DFT results

- trigonal ZrSi7C8 (space group P3m1, trigonal): DFT (PBEsol) lowest optical phonon at the zone centre (negative if imaginary) -40.81 cm⁻¹
- WS2, 2D sheet, ε = +1% along the shortest lattice translation, zero transverse strain: DFT (PBE) (remark: without LO-TO splitting) top optical phonon 419 cm-1
- trigonal MgPbAs2 (space group P3m1, trigonal): PBEsol+D3 density of states within about 0.2 eV of the Fermi level 0.120 states/eV per atom
- TaTi2VSi4 (space group Pmm2): DFT (PBEsol) volume 14.2 Å³/atom
- TiVO4 (space group Cmmm): DFT (PBE) density of states within about 0.2 eV of the Fermi level 0.488 states/eV per atom, spin polarisation near the Fermi level 99.64 %, largest spin moment on one atom 0.953 μB
- 6H-SiC: DFT (PBEsol) (remark: doubtful: it includes the strain energy of another functional's geometry) energy relative to the R3m structure 0.10 meV/atom
- hexagonal ordered InTe0.5Se0.5 (space group P6_3mc, hexagonal): rev-vdW-DF2 volume 33.2 Å³/atom
- orthorhombic CoIrGeSi (space group Pmn2_1, orthorhombic): DFT (PBEsol) volume 13.4 Å³/atom